Calculated properties

With HSE06 ΔSCF on r²SCAN geometries, we obtain for a Sc substitutional on Hf complexed with Cu in an interstitial position (Sc_{Hf}–Cu_{i}) in m-HfO2 (charge 0, atom: Cu with 5 O at 2.00 to 2.25 Å, 1 Sc at 2.44 Å and 2 Hf at 2.65 to 2.82 Å, part of the defect) (remark: such values missed their lab check, which had only other elements) a core-level Cu 2p binding-energy shift (relative to Cu on Hf's site at charge -3) of 2.58 eV.
Calculations on a Mg substitutional on Si complexed with Cu in an interstitial position (Mg_{Si}–Cu_{i}) in low quartz (O2Si) (charge -1, atom: Cu with 4 O at 1.98 to 2.53 Å, part of the defect) with PBEsol ΔSCF on r²SCAN geometries (remark: such values missed their lab check, which had only other elements) yield a core-level Cu 2p binding-energy shift (relative to interstitial Cu at charge +1) of -2.64 eV.